We ran transition-state theory on PBEsol with r²SCAN+rVV10's prefactor on a single Ru adatom on Ru(0001) under 1.5% of biaxial compression (remark: not checked against measurements; functionals disagree on its spin) and found that its k_hop per path along the easiest direction (T = 25 °C) is 4500 s⁻¹, its k_hop per path along the easiest direction (T = 100 °C) is 260000 s⁻¹, its k_hop per path along the easiest direction (T = 250 °C) is 2.7e+07 s⁻¹ and its k_hop per path along the easiest direction (T = 400 °C) is 3.5e+08 s⁻¹. When an individual molybdenum atom adsorbed on the (110) surface of copper under an equibiaxial compressive strain of 3% is calculated with transition-state theory on PBEsol with r²SCAN+rVV10's prefactor (remark: not checked against measurements; the adatom is metastable, as it's lower once it enters or rearranges the surface; the adatom is partly embedded, or the surface buckles under it; the prefactor is assumed, and may be tenfold off), the k_hop per path along the easiest direction (T = 25 °C) is 2.5e+09 s⁻¹, the k_hop per path along the easiest direction (T = 100 °C) is 1.2e+10 s⁻¹, the k_hop per path along the easiest direction (T = 250 °C) is 7.9e+10 s⁻¹ and the k_hop per path along the easiest direction (T = 400 °C) is 2.2e+11 s⁻¹.